Calculations on BaZr₄Te₈ (R3̄m, no. 166) with r²SCAN+rVV10 yield a states at Fermi level with spin-orbit coupling of 0.38 per eV per atom.